NiAu2GeO4 [P2/m] was studied in r2SCAN+U, where its computed band gap equals 0.18 eV.

Within HSE06, monoclinic Cs6AuH2Br3 [No. 12] is found to have a computed band gap of 3.60 eV.

Within r2SCAN, monoclinic Pd4AuAs [No. 12] is found to have a computed band gap of 0.00 eV.

triclinic CsPa2Br8 [No. 2] was studied in HSE06, where its computed band gap equals 1.67 eV.

Within HSE06, orthorhombic CsIn2CrF6 [No. 58] is found to have a computed band gap of 3.74 eV.

Within HSE06, trigonal BiMgPaO6 [No. 149] is found to have a computed band gap of 3.28 eV.

Within HSE06, orthorhombic Li2ZnN2H2 [No. 60] is found to have a computed band gap of 3.18 eV.

monoclinic WOF3 [No. 12] was studied in HSE06, where its computed band gap equals 0.71 eV.

Within HSE06, Fe2OCl2 [Fddd] is found to have a computed band gap of 3.52 eV.

tetragonal ordered Mg0.8Zn0.2 [No. 87] was studied in r2SCAN, where its computed band gap equals 0.00 eV.

triclinic CsLi2Cu2Br6 [No. 2] was studied in HSE06, where its computed band gap equals 0.32 eV.

Within r2SCAN, orthorhombic AgSe2O5 [No. 60] is found to have a computed band gap of 0.35 eV.

Within HSE06, trigonal Ca9O2F14 [No. 147] is found to have a computed band gap of 6.19 eV.

tetragonal LaAuSi [No. 119] was studied in HSE06, where its computed band gap equals 0.00 eV.

Within HSE06, monoclinic BaCuCrF7 [No. 9] is found to have a computed band gap of 4.31 eV.

orthorhombic BaLaCuTiO6 [No. 51] was studied in HSE06, where its computed band gap equals 1.72 eV.

AgAuBr2Cl2 [C2/c] was studied in HSE06, where its computed band gap equals 1.62 eV.

tetragonal AuAlSn [No. 129] was studied in HSE06, where its computed band gap equals 0.00 eV.

orthorhombic BaNi5Si3 [No. 63] was studied in HSE06, where its computed band gap equals 0.00 eV.

Within HSE06, tetragonal Na5Nd4Si4O16F [No. 82] (remark: 4f levels left out) is found to have a computed band gap of 6.32 eV.

Within r2SCAN, trigonal Na2BaPtH8 [No. 164] is found to have a computed band gap of 1.53 eV.

YPd2In5 [Immm] was studied in r2SCAN, where its computed band gap equals 0.00 eV.

Pd(AsF6)2 [P-1] was studied in HSE06, where its computed band gap equals 2.97 eV.

monoclinic In5Cl4F3 [No. 12] was studied in HSE06, where its computed band gap equals 2.49 eV.

TlCuScS3 [P21/m] was studied in HSE06, where its computed band gap equals 0.00 eV.

Ti5B2Se [I4/mcm] was studied in r2SCAN, where its computed band gap equals 0.00 eV.

Within HSE06, monoclinic Na3BiHg2O6 [No. 12] is found to have a computed band gap of 1.37 eV.

Within r2SCAN, orthorhombic La3NiGa8Al2 [No. 47] is found to have a computed band gap of 0.00 eV.

Within HSE06, monoclinic CeClF3 [No. 12] is found to have a computed band gap of 2.44 eV.

Within HSE06, orthorhombic MgNiPtO4 [No. 74] is found to have a computed band gap of 2.39 eV.

trigonal PrGeBO5 [No. 144] was studied in HSE06 (remark: 4f levels left out), where its computed band gap equals 6.04 eV.

orthorhombic Rb2PdCl3F [No. 38] was studied in HSE06, where its computed band gap equals 3.23 eV.